formula	space group	system	method	remark	result
Hf5TiN5	C2/m	-	r²SCAN+SOC	-	density of states within about 0.4 eV of the Fermi level 0.383 states/eV per atom
MgCu4In	F-43m	zinc-for-indium substitution (ZnIn), 1 out of 4	LDA	-	density of states within about 0.4 eV of the Fermi level 0.389 states/eV per atom
MgSc4C2S	P-6m2	-	r²SCAN	-	density of states within about 0.4 eV of the Fermi level 0.462 states/eV per atom
CuAl2O4	I41/amd	carbon-for-aluminum substitution (CAl), 1 out of 8	PBEsol	-	density of states within about 0.4 eV of the Fermi level 0.331 states/eV per atom; spin polarisation near the Fermi level -67.47 %; net spin moment of the cell 3 μB; largest spin moment on one atom 0.549 μB
Mg2Pd3Sn3	P63/mcm	-	r²SCAN	-	density of states within about 0.4 eV of the Fermi level 0.320 states/eV per atom
CuCo3Ni2S8	R3m	neutral antisite copper on the cobalt sublattice (CuCo), 28-atom simulation cell	HSE06	-	density of states within about 0.4 eV of the Fermi level 0.275 states/eV per atom
ZrCuAl	Imma	hafnium-for-zirconium substitution (HfZr), 8.33% Hf doping	r²SCAN	-	density of states within about 0.4 eV of the Fermi level 0.904 states/eV per atom
InBi	P4/nmm	-	r²SCAN	doubtful: it relaxed to a cell whose proportions differ from the given one's by over 8%	density of states within about 0.4 eV of the Fermi level 0.286 states/eV per atom
ZrPtSe2Te2	P-3m1	neutral tellurium interstitial (Te_{i}), 24-atom simulation cell	r²SCAN-L	-	density of states within about 0.4 eV of the Fermi level 0.380 states/eV per atom
NbRu2Al	Fm-3m	cobalt-for-ruthenium substitution (CoRu), 1 out of 16	PBEsol	doubtful	density of states within about 0.4 eV of the Fermi level 0.253 states/eV per atom
AuCu4Sn	F-43m	neutral vacancy on the tin sublattice (VSn), 24-atom simulation cell	HSE06	-	density of states within about 0.4 eV of the Fermi level 0.286 states/eV per atom
Ag3GaAl2	Pmmn	neutral interstitial hydrogen atom (H_{i}), 24-atom simulation cell	r²SCAN	-	density of states within about 0.4 eV of the Fermi level 0.212 states/eV per atom
Hf4ZnGaN2	P-6m2	-	vdW-DF3-opt1	-	density of states within about 0.4 eV of the Fermi level 0.325 states/eV per atom
Pd4Au2Ag	P1	-	MGGAC	-	density of states within about 0.4 eV of the Fermi level 0.927 states/eV per atom
CaCu2O3	Pmmn	antimony-for-calcium substitution (SbCa), 1 out of 8	HSE06	doubtful: the cells may differ in a second way, such as a distortion that only some of them made, so their differences needn't come from the stated change	density of states within about 0.4 eV of the Fermi level 0.130 states/eV per atom
Mg10NiRh11P2	Cm	-	mBEEF	-	density of states within about 0.4 eV of the Fermi level 0.306 states/eV per atom
Zr2Al2Si2C5	R-3m	Ga substituting for Al, 12.5% Ga	HISS	doubtful: differences from other cells or methods may come from unequal k-meshes, smearings or other settings	density of states within about 0.4 eV of the Fermi level 0.102 states/eV per atom
PdNi2Sn	P4/mmm	zinc-for-palladium substitution (ZnPd), 1 out of 8	HISS	doubtful: the average over energy may be far from the value at the Fermi level itself, and can even change the other way	density of states within about 0.4 eV of the Fermi level 0.235 states/eV per atom
Y3PdZn3Ge2	P31m	neutral Zn-on-Ge antisite, 54-atom cell	r²SCAN+rVV10	-	density of states within about 0.4 eV of the Fermi level 0.396 states/eV per atom
RhPtCuAl	F-43m	Ir substituting for Pt, 1 in 8	r²SCAN+D3(BJ)+SOC	-	density of states within about 0.4 eV of the Fermi level 0.482 states/eV per atom
LiIrSn4	Fmmm	silver-for-lithium substitution (AgLi), 1 out of 4	r²SCAN+SOC	-	density of states within about 0.4 eV of the Fermi level 0.220 states/eV per atom
PdCo3SiGe3	Cm	In substituting for Pd, 1 in 4	r²SCAN	-	density of states within about 0.4 eV of the Fermi level 0.517 states/eV per atom
Pd2InO4	C2/c	zinc-for-indium substitution (ZnIn), 1 out of 4	HSE06	-	density of states within about 0.4 eV of the Fermi level 0.209 states/eV per atom
Cr	Im-3m	-	r²SCAN	-	density of states within about 0.4 eV of the Fermi level 0.692 states/eV per atom
InSnGaTe3	Fmm2	-	r²SCAN	-	density of states within about 0.4 eV of the Fermi level 0.404 states/eV per atom
La2PtAuZn4	Amm2	-	r²SCAN+SOC	-	density of states within about 0.4 eV of the Fermi level 0.527 states/eV per atom
Ag2Cu3	P42/m	Mn substituting for Cu (next to 6 Ag and 6 Cu), 1 in 18	r²SCAN	-	density of states within about 0.4 eV of the Fermi level 0.288 states/eV per atom; spin polarisation near the Fermi level -4.77 %; net spin moment of the cell 4.337 μB; largest spin moment on one atom 4.254 μB
Ti3Se	I-4	-	r²SCAN	-	density of states within about 0.4 eV of the Fermi level 0.777 states/eV per atom
Ta3Sn	Pm-3n	nickel-for-tantalum substitution (NiTa), 1 out of 24	r²SCAN	-	density of states within about 0.4 eV of the Fermi level 0.781 states/eV per atom
Ca2Cu3ZnGa4	P-4m2	neutral antisite gallium on the copper sublattice (GaCu) (5-fold site), 30-atom simulation cell	HSE06	-	density of states within about 0.4 eV of the Fermi level 0.328 states/eV per atom
Sr2Rh4CuSb3	C222	cobalt-for-rhodium substitution (CoRh) (site 1 of 3), 1 out of 12	r²SCAN	-	density of states within about 0.4 eV of the Fermi level 0.600 states/eV per atom; spin polarisation near the Fermi level 3.33 %; net spin moment of the cell 1.88 μB; largest spin moment on one atom 1.489 μB
FePtCu2	I-4m2	neutral antisite iron on the copper sublattice (FeCu) (site 1 of 2), 32-atom simulation cell	PBEsol	-	density of states within about 0.4 eV of the Fermi level 0.718 states/eV per atom; spin polarisation near the Fermi level -55.28 %; net spin moment of the cell 29.12 μB; largest spin moment on one atom 2.957 μB